Simulation summary

At the RPBE level, H grain-boundary diffusion in fcc Ag along the Σ5 (310)[001] symmetric tilt boundary (remark: the same calculation in r2SCAN missed its lab check) shows an Em of interstitial H along [001] of 0.09 eV and an Em of interstitial H along [1-30] of 0.17 eV.
At the RPBE-D3//r2SCAN+rVV10 level, bis(1-dimethylamino-2-methyl-2-propoxo)germanium adsorbed on hydroxylated α-Al2O3(0001), with 15.3 bridging OH per nm² (coverage 0.73 per nm², intact) (remark: not checked against measurements) shows a ΔE_ads (negative means binding) of -1.32 eV.
According to ωB97M-V//ωB97X-D3(BJ), the gas-phase dissociation AlMe2(NCO) → AlMe(NCO) + CH3 (remark: not checked against measurements) has a 0 K bond dissociation energy of 3.68 eV.
According to r²SCAN, Cu in an interstitial position in c-boron nitride (charge +1) has a Cu self-force constant along the softest principal axis of 5.3 eV/Å², an on-site IFC of Cu (intermediate axis) of 44.1 eV/Å² and a largest eigenvalue of the on-site force-constant matrix of Cu of 44.1 eV/Å².